Calculated properties

TiWMn2 in P4/mmm by DFT (r2SCAN) → average net Bader charge per Ti atom 1.30 e, average net Bader charge per W atom -0.20 e, average net Bader charge per Mn atom -0.55 e
monoclinic Na3Ca2TcO6 in C2/m by DFT (r2SCAN) → average net Bader charge per Na atom 0.86 e, average net Bader charge per Ca atom 1.53 e, average net Bader charge per Tc atom 2.26 e, average net Bader charge per O atom -1.32 e